Calculations on a neutral Cr-on-Ga antisite in CrPt6Ga in #123 (periodic cell with 32 atoms) with DFT-PBEsol yield a density of states within about 0.4 eV of the Fermi level of 0.972 states/eV per atom, a spin polarisation near the Fermi level of 48.58 %, a net spin moment of the cell of 12.52 μB and a largest spin moment on one atom of 2.679 μB.